Computed values

DFT (LDA) gives a (110)-oriented zinc blende SiGe surface (space group F-43m, No. 216) (H-capped slab of thickness 15.9 Å) (remark: doubtful: it includes the strain energy of another functional's geometry) a surface energy relative to the bulk and H2 molecules of 0.078 J/m².
DFT-PBEsol gives a (010)-oriented TiPdSi2 surface (space group P21/m, No. 11) (5.3 Å slab) a density of states within about 0.2 eV of the Fermi level of 0.638 states/eV per atom.